{"compound": "WSSe", "space_group": "P3m1", "system": "P3m1-ordered, unlike-pair fraction 33%", "method": "rev-vdW-DF2", "configurational energy relative to the ordered P3m1 structure containing 13% unlike pairs [meV/atom]": -0.128}